First-principles data

Within GGA-PBEsol, La2Pt2InGe3 (No. 71) is found to have a D_calc of 9.83 g/cm^3 and a Fermi-level density of states of 0.39 per eV per atom.
Within r²SCAN, MgNbF6 (No. 148) is found to have a D_calc of 3.26 g/cm^3, a decomposition energy (negative if stable) of 13 meV atom⁻¹ and a cohesive energy of 5.15 eV/atom.